We ran DFT-r2SCAN on fcc Ir(100) with a thin melt-quenched SiOCH overlayer (overlayer of 47 atoms/nm², configurational average (n = 2), 118 Å² surface supercell) (remark: not checked against measurements; a learned potential made the layer) and found that its share of surface-reflected electrons that conserve k∥ is 0.58 and its interband reflection probability of electrons is 0.32.
We ran DFT-r2SCAN on D022 Al3Hf(112) with one adsorbed C atom per cell (116 Å² surface supercell) (remark: not checked against measurements) and found that its share of surface-reflected electrons that conserve k∥ is 0.44 and its interband reflection probability of electrons is 0.32.
When fcc Cu(110) with a thin melt-quenched Al2O3 overlayer (overlayer of 51 atoms/nm², configurational average (n = 2), 108 Å² surface supercell) is calculated with DFT-r2SCAN (remark: not checked against measurements; a learned potential made the layer), the share of surface-reflected electrons that conserve k∥ is 0.46 and the interband reflection probability of electrons is 0.00.
We ran DFT-r2SCAN on fcc Cu(111) with one adsorbed Cl atom per cell (89 Å² surface cell) (remark: not checked against measurements) and found that its share of surface-reflected electrons that conserve k∥ is 0.77 and its interband reflection probability of electrons is 0.00.
We ran DFT-r2SCAN on fcc-Ir(110) + 1 F adatom/cell (125 Å² surface supercell) (remark: not checked against measurements) and found that its share of surface-reflected electrons that conserve k∥ is 0.88 and its interband reflection probability of electrons is 0.28.
We ran DFT-r2SCAN on bcc Mo(110) roughened by 0.25 monolayer of its own atoms on random lattice sites (configurational average (2 samples), supercell area A = 112 Å²) (remark: not checked against measurements) and found that its share of surface-reflected electrons that conserve k∥ is 0.32 and its interband reflection probability of electrons is 0.40.
When CsCl-type RuSi(110) with one adsorbed C atom per cell (96 Å² surface cell) is calculated with DFT-r2SCAN (remark: not checked against measurements; a wider cell would probably scatter more), the share of surface-reflected electrons that conserve k∥ is 0.90 and the interband reflection probability of electrons is 0.12.
When CsCl-type IrAl(110) with one adsorbed Al atom per cell (101 Å² surface cell) is calculated with DFT-r2SCAN (remark: not checked against measurements; a wider cell would probably scatter more), the share of surface-reflected electrons that conserve k∥ is 0.92 and the interband reflection probability of electrons is 0.06.
We ran DFT-r2SCAN on bcc W(100) capped with a thin melt-quenched TaN layer (overlayer of 44 atoms/nm², configurational average (n = 2), 161 Å² surface supercell) (remark: not checked against measurements; a learned potential made the layer; the bare face reconstructs in this cell) and found that its share of surface-reflected electrons that conserve k∥ is 0.43 and its interband reflection probability of electrons is 0.35.
We ran DFT-r2SCAN on L12 Al3Li(111) with 16.2 O atoms per nm², deposited at random and annealed (configurational average (2 samples), supercell area A = 111 Å²) (remark: not checked against measurements) and found that its share of surface-reflected electrons that conserve k∥ is 0.38 and its interband reflection probability of electrons is 0.48.
We ran DFT-r2SCAN on D513 Ni2Al3(11-20) with one adsorbed F atom per cell (135 Å² surface supercell) (remark: not checked against measurements) and found that its share of surface-reflected electrons that conserve k∥ is 0.84 and its interband reflection probability of electrons is 0.21.
We ran DFT-r2SCAN on MnP-type PdSi(010) surface with an annealed, randomly deposited O coverage of 14.6 nm⁻² (configurational average (2 samples), supercell area A = 137 Å²) (remark: not checked against measurements) and found that its share of surface-reflected electrons that conserve k∥ is 0.43 and its interband reflection probability of electrons is 0.59.
When fluorite-structured PtAl2(110) with one nitrogen adatom in each surface cell (148 Å² surface supercell) is calculated with DFT-r2SCAN (remark: not checked against measurements), the share of surface-reflected electrons that conserve k∥ is 0.65 and the interband reflection probability of electrons is 0.32.
When Pd/Si-terminated Fe2P-type Pd2Si(0001) with 8.3 O atoms per nm², deposited at random and annealed (mean of 2 samples, cut with its top layer 1.75 Å above the next (Pd/Si) layer, termination variant 1, 145 Å² surface cell) is calculated with DFT-r2SCAN (remark: not checked against measurements), the share of surface-reflected electrons that conserve k∥ is 0.50 and the interband reflection probability of electrons is 0.42.
When clean Si-terminated NiSi(001) surface (MnP-type structure) (as-cut spacing of 0.59 Å from the top layer to the (Ni) layer below, A = 103 Å² per surface cell) is calculated with DFT-r2SCAN (remark: not checked against measurements; the bare face reconstructs in this cell), the share of surface-reflected electrons that conserve k∥ is 0.86 and the interband reflection probability of electrons is 0.23.
When RuAl(110) (CsCl structure type) with a single O atom adsorbed per surface supercell (101 Å² surface supercell) is calculated with DFT-r2SCAN (remark: not checked against measurements), the share of surface-reflected electrons that conserve k∥ is 0.71 and the interband reflection probability of electrons is 0.37.
When the (110) surface of CsCl-type NiAl covered by a thin melt-quenched ruthenium film (overlayer of 34 atoms/nm², configurational average (n = 2), 93 Å² surface supercell) is calculated with DFT-r2SCAN (remark: not checked against measurements; a learned potential made the layer; so thin a layer can crystallize, which makes the result depend on the cell; the samples are probably one ordered structure), the share of surface-reflected electrons that conserve k∥ is 1 and the interband reflection probability of electrons is 0.06.
When annealed fcc Rh(111) surface with 8.0 randomly deposited O atoms per nm² (configurational average (2 samples), supercell area A = 100 Å²) is calculated with DFT-r2SCAN (remark: not checked against measurements), the share of surface-reflected electrons that conserve k∥ is 0.20 and the interband reflection probability of electrons is 0.54.
We ran DFT-r2SCAN on Si-terminated fluorite CoSi2(111) roughened by a half-monolayer strip of its own atoms between two straight steps (cut with its top layer 0.77 Å above the next (Co) layer, steps about 13.0 Å apart, 98 Å² surface cell) (remark: not checked against measurements) and found that its share of surface-reflected electrons that conserve k∥ is 0.23 and its interband reflection probability of electrons is 0.49.
We ran DFT-r2SCAN on bcc W(100) with 8.1 × 10¹⁴ atoms/cm² of randomly deposited O after a post-deposition anneal (configurational average (2 samples), supercell area A = 161 Å²) (remark: not checked against measurements; the bare face reconstructs in this cell) and found that its share of surface-reflected electrons that conserve k∥ is 0.43 and its interband reflection probability of electrons is 0.40.
When C54 TiSi2(001) under a thin melt-quenched Ru layer (layer of 30 atoms per nm², mean of 2 samples, 157 Å² surface cell, with a the shortest axis and c the longest) is calculated with DFT-r2SCAN (remark: not checked against measurements; a learned potential made the layer; the bare face reconstructs in this cell; so thin a layer can crystallize, which makes the result depend on the cell), the share of surface-reflected electrons that conserve k∥ is 0.49 and the interband reflection probability of electrons is 0.47.
When C54 TiSi2(001) with one adsorbed Ta atom per cell (157 Å² surface cell, with a the shortest axis and c the longest) is calculated with DFT-r2SCAN (remark: not checked against measurements; the bare face reconstructs in this cell; includes a change of the whole surface's reconstruction), the share of surface-reflected electrons that conserve k∥ is 0.30 and the interband reflection probability of electrons is 0.54.
When hcp Ru(0001) roughened by 0.5 monolayer of its own atoms on random lattice sites (configurational average (2 samples), supercell area A = 101 Å²) is calculated with DFT-r2SCAN (remark: not checked against measurements), the share of surface-reflected electrons that conserve k∥ is 0.23 and the interband reflection probability of electrons is 0.60.
When D513 Cu2Al3(11-20) with one adsorbed O atom per cell (142 Å² surface supercell) is calculated with DFT-r2SCAN (remark: not checked against measurements; a wider cell would probably scatter more), the share of surface-reflected electrons that conserve k∥ is 0.85 and the interband reflection probability of electrons is 0.13.